Simulation summary

At the r²SCAN level, Ti3Ag2Ge3 (P1) shows a crystallographic density D$_{x}$ of 7.15 g cm⁻³.
At the HSE level, La$_{3}$InO$_{6}$ (R$\bar{3}$) shows a calculated minimum direct energy gap of 5.05 eV and a calculated E$_{g}$ (with SOC) of 4.95 eV.
At the r²SCAN+rVV10 level, CuAs$_{3}$ (I$\bar{4}$2d) shows a mean atomic volume of 21.4 Å³ per atom.
At the GGA-PBEsol level, Ca$_{4}$MgCo (F$\bar{4}$3m) shows a formation energy per atom of 0.09 eV per atom.
At the r²SCAN+U level, DyNiPtO$_{4}$ (P$\bar{1}$) shows a crystallographic density D$_{x}$ of 9.87 g cm⁻³, an energy relative to competing phases of 189 meV/atom and a D(E$_{F}$) of 0.07 per eV per atom.
According to r²SCAN+U, Lu$_{2}$NiO$_{5}$ (Cmcm) has a crystallographic density D$_{x}$ of 8.18 g cm⁻³ and an energy relative to competing phases of 164 meV/atom.
At the r²SCAN+rVV10 level, CuC (P$\bar{3}$m1) (remark: the magnetic order is undecided) shows a max. atomic moment of 0.11 Bohr magnetons, a μ_0M_s of 0.01 T and an abs((N_↑ − N_↓)/(N_↑ + N_↓)) at E$_{F}$ of 6 %.
At the r²SCAN+rVV10 level, AgTiF6 (P4/m) shows a crystallographic density D$_{x}$ of 3.59 g cm⁻³, an energy relative to competing phases of 31 meV/atom and a cohesive energy E$_{c}$ of 4.42 eV per atom.
According to HSE, Cd$_{4}$Sb$_{2}$O$_{9}$ (P$\bar{3}$c1) has a calculated minimum direct energy gap of 2.45 eV.
At the r²SCAN+rVV10 level, BaB$_{2}$C$_{4}$ (Cmcm) shows a formation energy per atom of -0.29 eV per atom.
At the r²SCAN level, BiO$_{2}$ (C2/c) shows a formation energy per atom of -1.09 eV per atom.
At the GGA-PBEsol level, MgNi6Ga (P4/mmm) shows a mean atomic volume of 11.3 Å³ per atom.